First-principles data

We ran r2SCAN with HSE06 band edges on a tantalum dopant on a zinc site (TaZn) in ZnSe (remark: further charges may be stable) and found that its transition level above valence band (+3/+2) is 0.47 eV, its transition level below conduction band (+3/+2) is 1.94 eV, its transition level above valence band (+2/+1) is 0.86 eV and its transition level below conduction band (+2/+1) is 1.56 eV. When a gallium dopant on a silicon site (GaSi) in Ir3Si5 (P2_1/c) (site 4e at 0.45 0.22 0.31) is calculated with DD-RSH-CAM, the transition level above valence band (0/-1) is 0.01 eV and the transition level below conduction band (0/-1) is 1.30 eV. When Sm on Mg's site in NiAs-type MgTe (P63/mmc) is calculated with r2SCAN+rVV10 with HSE06 band edges (remark: 4f levels left out), the transition level above valence band (+1/0) is 1.50 eV and the transition level below conduction band (+1/0) is 0.01 eV. We ran r2SCAN with HSE06 band edges on a sulfur dopant on a phosphorus site (SP) in MgP2 (P4_32_12) (site 8b at 0.02 0.02 0.63) and found that its transition level above valence band (+1/0) is 1.39 eV, its transition level below conduction band (+1/0) is 0.76 eV, its transition level above valence band (0/-1) is 1.47 eV and its transition level below conduction band (0/-1) is 0.68 eV.